[DFT-r2SCAN] LaRhSn in P-62m, #189: density of states within about 0.4 eV of the Fermi level = 0.566 states/eV per atom
[LAK] Ta6C2N in P312: density of states within about 0.4 eV of the Fermi level = 0.302 states/eV per atom
[WC] hcp Li: density of states within about 0.4 eV of the Fermi level = 0.461 states/eV per atom
[DFT (LDA)] SiC in Cm, #8: density of states within about 0.4 eV of the Fermi level = 0.129 states/eV per atom
[DFT-PBEsol] Hf2AuCuSi4 in P-4m2, Ag substituting for Cu, 1 in 4: density of states within about 0.4 eV of the Fermi level = 0.356 states/eV per atom
[DFT-r2SCAN] CsOs2O6 in I4_1/amd, #141, H incorporated on the O sublattice, 1 out of 24 (remark: doubtful: the average over energy may be far from the value at the Fermi level itself, and can even change the other way): density of states within about 0.4 eV of the Fermi level = 0.533 states/eV per atom
[DFT-PBEsol] Ta4Nb2N3 in Cm: density of states within about 0.4 eV of the Fermi level = 0.379 states/eV per atom
[DFT-r2SCAN] rock-salt TiN, S incorporated on the N sublattice, 1 out of 16: density of states within about 0.4 eV of the Fermi level = 0.407 states/eV per atom